First-principles data

DFT (PBEsol) run on SrNiAuCd in R3m finished: elastic Debye temperature θD = 193.8 K
TASK run on chalcopyrite CuInS2 in I-42d finished: calculated E_gap = 0.86 eV; vs measured: band gap 1.53 eV (bulk)